Computed values

CrPd7C (I4mm) was studied in DFT (PBE), where its largest atomic moment equals 2.82 μB, its magnetisation equals 0.35 T, its size of the spin polarisation at Fermi level equals 29 % and its lead of parallel spins over the best other order equals 31 meV per magnetic atom.
Within r2SCAN meta-GGA, Mn7Ge3 (I4/mmm) is found to have a largest atomic moment of 3.75 μB, a magnetisation of 0.00 T, a size of the spin polarisation at Fermi level of 0.0 % and a lead of parallel spins over the best other order of -114 meV per magnetic atom.
Na2LiAgF6 (Fm-3m) was studied in r2SCAN meta-GGA, where its largest atomic moment equals 0.97 μB, its magnetisation equals 0.00 T and its lead of parallel spins over the best other order equals -15 meV per magnetic atom.
Within r2SCAN meta-GGA, KEuGe2O6 (P4/mmm) (remark: the magnetic order is undecided) is found to have a largest atomic moment of 6.07 μB, a magnetisation of 0.65 T and a lead of parallel spins over the best other order of 0.0 meV per magnetic atom.
full-Heusler Co2TaSn was studied in r2SCAN meta-GGA, where its largest atomic moment equals 1.45 μB, its magnetisation equals 0.60 T, its size of the spin polarisation at Fermi level equals 90 % and its lead of parallel spins over the best other order equals 44 meV per magnetic atom.
Within r2SCAN meta-GGA, CuZnO2 (Pmma) is found to have a largest atomic moment of 0.56 μB, a magnetisation of 0.00 T and a lead of parallel spins over the best other order of -122 meV per magnetic atom.
Cd3Mn2S5 (I-4m2) was studied in r2SCAN meta-GGA, where its largest atomic moment equals 4.17 μB, its magnetisation equals 0.00 T and its lead of parallel spins over the best other order equals -130 meV per magnetic atom.
YNi4Zn (P-6m2) was studied in r2SCAN meta-GGA, where its largest atomic moment equals 0.08 μB, its magnetisation equals 0.03 T, its size of the spin polarisation at Fermi level equals 23 % and its lead of parallel spins over the best other order equals 0.0 meV per magnetic atom.
Within r2SCAN meta-GGA, CsNiO3 (P6_3/mmc) is found to have a largest atomic moment of 0.24 μB, a magnetisation of 0.14 T, a size of the spin polarisation at Fermi level of 100 % and a lead of parallel spins over the best other order of 5 meV per magnetic atom.
LuCr(BO3)2 (R-3) was studied in r2SCAN+U (remark: the magnetic order is undecided), where its largest atomic moment equals 2.48 μB, its magnetisation equals 0.35 T and its lead of parallel spins over the best other order equals 0.0 meV per magnetic atom.
Within r2SCAN+U, SnV2TcO8 (C2/m) is found to have a largest atomic moment of 1.62 μB, a magnetisation of 0.45 T and a lead of parallel spins over the best other order of 8 meV per magnetic atom.
Within r2SCAN+rVV10, Cs2AgHgF6 (I4/mmm) is found to have a largest atomic moment of 0.51 μB, a magnetisation of 0.00 T and a lead of parallel spins over the best other order of -5 meV per magnetic atom.
Within r2SCAN meta-GGA, LiFeO(SO4) (P-1) is found to have a largest atomic moment of 3.66 μB, a magnetisation of 0.00 T and a lead of parallel spins over the best other order of -225.6 meV per magnetic atom.
Within r2SCAN meta-GGA, Ce2SbO2 (I4/mmm) is found to have a largest atomic moment of 0.65 μB, a magnetisation of 0.16 T, a size of the spin polarisation at Fermi level of 75 % and a lead of parallel spins over the best other order of 4 meV per magnetic atom.
PdV2Br4Cl2 (C2/m) was studied in r2SCAN+U+rVV10, where its largest atomic moment equals 2.47 μB and its magnetisation equals 0.00 T.
Within r2SCAN+rVV10, FeGa4N5 (Cmc21) is found to have a largest atomic moment of 3.40 μB, a magnetisation of 0.00 T and a lead of parallel spins over the best other order of -534 meV per magnetic atom.
MgNiO2 (P4/mmm) was studied in r2SCAN+U+rVV10, where its largest atomic moment equals 1.65 μB, its magnetisation equals 0.00 T and its lead of parallel spins over the best other order equals -132 meV per magnetic atom.
Within r2SCAN meta-GGA, La2FeAs4 (P21) is found to have a largest atomic moment of 2.84 μB, a magnetisation of 0.00 T, a size of the spin polarisation at Fermi level of 0.0 % and a lead of parallel spins over the best other order of -228 meV per magnetic atom.
NaW2O6 (Cmcm) was studied in r2SCAN+U, where its largest atomic moment equals 0.08 μB, its magnetisation equals 0.01 T, its size of the spin polarisation at Fermi level equals 5 % and its lead of parallel spins over the best other order equals 5 meV per magnetic atom.
CuIrO4 (Cmmm) was studied in r2SCAN meta-GGA, where its largest atomic moment equals 0.66 μB, its magnetisation equals 0.00 T, its size of the spin polarisation at Fermi level equals 0.0 % and its lead of parallel spins over the best other order equals -14.7 meV per magnetic atom.
Within r2SCAN+U, Y3CrO6 (R3) is found to have a largest atomic moment of 2.48 μB, a magnetisation of 0.00 T and a lead of parallel spins over the best other order of -1 meV per magnetic atom.
Within DFT (PBEsol), FeTiSiO5 (Cc) is found to have a largest atomic moment of 3.36 μB, a magnetisation of 0.00 T and a lead of parallel spins over the best other order of -40 meV per magnetic atom.
Within r2SCAN meta-GGA, Mn2(NH3)S2 (P2_1/m) is found to have a largest atomic moment of 3.95 μB, a magnetisation of 0.00 T and a lead of parallel spins over the best other order of -254 meV per magnetic atom.
Pa3VSb5 (P6_3/mcm) was studied in r2SCAN+rVV10, where its largest atomic moment equals 2.33 μB, its magnetisation equals 0.33 T, its size of the spin polarisation at Fermi level equals 70 % and its lead of parallel spins over the best other order equals 8 meV per magnetic atom.
MnO(OH) (Pmn21) was studied in r2SCAN+rVV10, where its largest atomic moment equals 3.22 μB, its magnetisation equals 0.00 T and its lead of parallel spins over the best other order equals -60 meV per magnetic atom.
GdTa4C5 (C2/m) was studied in r2SCAN meta-GGA, where its largest atomic moment equals 6.84 μB, its magnetisation equals 0.00 T, its size of the spin polarisation at Fermi level equals 0.0 % and its lead of parallel spins over the best other order equals -2 meV per magnetic atom.
Within r2SCANh, Na2PdH3 (Pmmm) is found to have a largest atomic moment of 0.05 μB and a magnetisation of 0.01 T.
Within DFT (PBE), Np2Rh2Sn (P4/mbm) is found to have a largest atomic moment of 3.18 μB, a magnetisation of 0.00 T, a size of the spin polarisation at Fermi level of 0.0 % and a lead of parallel spins over the best other order of -18 meV per magnetic atom.
Within DFT (PBE), K2MnCrS4 (I-4) is found to have a largest atomic moment of 3.70 μB, a magnetisation of 0.00 T and a lead of parallel spins over the best other order of -3.5 meV per magnetic atom.
Cu2Fe3O5 (C2/m) was studied in r2SCAN+U, where its largest atomic moment equals 3.98 μB, its magnetisation equals 0.00 T, its size of the spin polarisation at Fermi level equals 0.0 % and its lead of parallel spins over the best other order equals -38 meV per magnetic atom.
OsV2O6 (P4_2/mnm) was studied in r2SCAN+U, where its largest atomic moment equals 1.20 μB, its magnetisation equals 0.00 T, its size of the spin polarisation at Fermi level equals 0.0 % and its lead of parallel spins over the best other order equals -12.5 meV per magnetic atom.
Within r2SCAN meta-GGA, TlOsCl6 (F-43m) is found to have a largest atomic moment of 1.61 μB, a magnetisation of 0.00 T and a lead of parallel spins over the best other order of -23 meV per magnetic atom.